First-principles data

We ran PET-OMat-S+D3(BJ) (machine-learned potential) on ZnGaAlO4 [Imma] (+1.5% biaxial strain in the (100) plane) and found that its strain energy per atom is 5.329 meV per atom and its average in-plane stress (tensile positive) is 5.518 GPa.
When elemental selenium (Se) [P3121] (biaxially strained by -0.8% in the (0001) plane) is calculated with r2SCAN+D3(BJ) (remark: doubtful: it relaxed to a cell whose proportions differ from the given one's by over 8%), the strain energy per atom is 0.374 meV per atom and the average in-plane stress (tensile positive) is -0.171 GPa.
We ran PET-OMat-S (machine-learned potential) on a two-dimensional crystal of carbon (C) (in-plane strain: +0.8%, biaxial) and found that its strain energy per atom is 4.236 meV per atom and its mean normal membrane stress (tension positive) is 3.166 N/m.
When NbMoAs2 [P-6m2] (+2.4% shear strain between [1-100] and [11-20]) is calculated with PET-OMat-S (machine-learned potential), the strain energy per atom is 1.924 meV per atom and the σ_shear is 1.561 GPa.